amorphous Si3N4 with 4.3 NH2 and 4.3 NH per nm², reaction Mo(CO)6 → Mo(CO)5* + CO at a full inhibitor layer of acetic acid (bound by AcOH + NH2* → C2H3O2* + NH3; 4.3 per nm²), 1.16 nm² cell by r2SCAN+rVV10 (remark: one patch of a glass that a learned potential made; the slab has a lower form) → Bader charge of the reacting N atom at the transition state -1.93 e, Bader charge of the reacting Mo atom at the transition state 1.41 e, Bader charge of the reacting C atom at the transition state 1.18 e